Computed values

Calculations on an O atom (bonded to 2 In and 1 Ga; 3.12 Å from the defect) at interstitial H (charge -1; as a hydroxyl; nearest metals Ga at 2.6 Å, Ga at 2.7 Å, Zn at 2.8 Å, In at 2.9 Å and In at 3.0 Å) in amorphous InGaZnO4 of low density (5.53 g/cm³) with r2SCAN meta-GGA (remark: such values missed their lab check; a learned potential made the glass; metals trap two of the electrons, and in HSE06 such forms are almost never as stable as charge +1; includes a lasting rearrangement of the glass) yield a C_Q(¹⁷O) of 3.69 MHz and an EFG asymmetry parameter η of 0.65.